Within BEEF-vdW, the (110) rock-salt scandium monoselenide surface (Fm-3m) (slab thickness = 21.0 Å) is found to have a calculated VBM–CBM gap of 0.00 eV.

The Ge_Be defect in wurtzite beryllium oxide (substituted fraction x = 1/36) was studied in DFT (r2SCAN), where its substitution energy equals 8.49 eV.

Within hybrid DFT (HSE06), a (010) slab of Pb3Sn2Se5 (parent-cubic {100} orientation, thickness of about 9 Å, with replacement of the outermost tin by magnesium) is found to have an EA of 3.75 eV.

Within DFT (r2SCAN), Sc3Cu3Se4S2 (Cm) is found to have a B_0 of 80 GPa.

the (110) Rh4Al surface (I4/m) (slab thickness = 8.4 Å) was studied in DFT (PBEsol), where its specific surface energy equals 2.87 J/m².

Within DFT (r2SCAN), the (11-20) Sr2LaRh surface (R3m) (slab thickness = 4.1 Å) (remark: doubtful: the cells may differ in a second way, such as a distortion that only some of them made, so their differences needn't come from the stated change) is found to have an average nearest-neighbour interatomic distance of 2.837 angstrom, a vertical distance between the film's topmost and bottommost nuclei of 3.781 angstrom and a shortest interatomic distance d_min of 2.626 angstrom.

Within PBEsol+DMFT, a (100) film of V4N3 (about 8 Å thick, with Cr for the outermost V) is found to have a largest long-lived d-shell local moment in the paramagnetic state of 1.675 Bohr magnetons, a largest instantaneous d-shell moment m_inst of 2.569 Bohr magnetons and a mass enhancement m*/m of 2.038.

The (100) surface of Ba2AgSbO6 (I4/m) (11.2 Å film) was studied in r2SCAN+D4, where its EA equals 5.43 eV.

Within hybrid DFT (HSE06), Cs2PbCl2Br2 (I4/mmm) is found to have a unit-cell parameter a of 5.681 angstrom, a c of 18.30 angstrom, a density ρ of 3.956 g/cm3, an average nearest-neighbour interatomic distance of 3.110 angstrom and a shortest interatomic distance d_min of 2.841 angstrom.

Within DFT (PBEsol), Fe4Ir3Ni (C2/m) (remark: not the ground state) is found to have a unit-cell parameter a of 5.200 angstrom, a length of lattice vector b of 5.197 angstrom and a c of 7.631 angstrom.

Within PBE0, the Va_Ge^× defect in CuCrGeS4 (C2/m) (28 atoms/cell) is found to have a calculated electronic gap between occupied and empty levels of 0.000 eV.

The (001) surface of ScRu4Sn6 (I-42m) (9.8 Å film) was studied in hybrid DFT (HSE06), where its calculated VBM–CBM gap equals 0.00 eV.